A sheet of In3GaSe4 [Pm] (1 layer) was studied in PBE+D3(BJ) (remark: doubtful), where its hole mass (harmonic mean over directions) equals 7.047 m_e. An isolated sheet of 1T-tin diselenide [P$\bar{3}$m1, No. 164] (N = 3 layers) was studied in DFT (LDA), where its hole mass (harmonic mean over directions) equals 1.208 m_e.